DFT results

Within r2SCAN+rVV10, cubic Bi4Pt4Li7 (P-43m, #215) is found to have a theoretical density of 10.40 g/cm^3, a signed distance to the hull of all other phases (positive above) of 0 meV per atom, a cohesive energy Ec of 3.60 eV per atom and a DOS at the Fermi level of 0.28 per eV per atom.

SrPtSb-type PtBaAs was studied in r2SCAN+rVV10, where its theoretical density equals 8.79 g/cm^3, its signed distance to the hull of all other phases (positive above) equals 23 meV per atom, its cohesive energy Ec equals 4.93 eV per atom and its DOS at the Fermi level equals 0.55 per eV per atom.